[r²SCAN on HSE06 geometries] m-hafnium oxide, fluorine–fluorine complex (F_i–F_O), charge +1, spin 1/2, on the O site with 3 Hf at a mean 2.08 Å, about C1 symmetry, nucleus: O with 1 F at 2.13 Å, 3 Hf at 2.16 to 2.22 Å and 1 O at 2.22 Å, with the most spin (remark: a lower, rearranged state exists; in a test radical the isotropic part was over 25% off the all-electron value): isotropic ¹⁷O hyperfine coupling a = -104 MHz, axial ¹⁷O hyperfine coupling b (A∥ = a + 2b) = -108 MHz
[PBEsol on HSE06 geometries] rutile titanium dioxide, oxygen vacancy (VO), charge 0, spin 1, about C1 symmetry, nucleus: O with 3 Ti at 1.87 to 2.00 Å, 4.04 Å from the atom with the most spin: isotropic ¹⁷O hyperfine coupling a = 2.44 MHz, axial ¹⁷O hyperfine coupling b (A∥ = a + 2b) = -1.13 MHz, net spin on the atom (in its Voronoi cell) = 0.013 electrons
[r²SCAN on HSE06 geometries] monoclinic HZO (HfZrO4) (Pc), gallium-for-hafnium substitution (GaHf), polar orthorhombic phase, Hf and Zr in alternate (001) planes, charge 0, spin 1/2, about C1 symmetry, nucleus: O with 2 Hf at 2.02 to 2.23 Å and 1 Zr at 2.17 Å, 2.61 Å from the atom with the most spin (remark: a lower, rearranged state exists; in a test radical the isotropic part was over 25% off the all-electron value): isotropic ¹⁷O hyperfine coupling a = -18.5 MHz, axial ¹⁷O hyperfine coupling b (A∥ = a + 2b) = -16.5 MHz
[PBEsol on HSE06 geometries] beta-gallium oxide, hydrogen–iron complex (H_i–Fe_Ga), charge +1, spin 5/2, on the Ga site with 6 O at a mean 2.00 Å, about Cs symmetry, nucleus: O with 1 H at 1.05 Å, 2 Ga at 1.93 Å and 1 Fe at 2.16 Å, 2.16 Å from the atom with the most spin: isotropic ¹⁷O hyperfine coupling a = -11.2 MHz, axial ¹⁷O hyperfine coupling b (A∥ = a + 2b) = -2.19 MHz, quadrupole coupling eQVzz/h of ¹⁷O = 1.89 MHz, net spin on the atom (in its Voronoi cell) = 0.060 electrons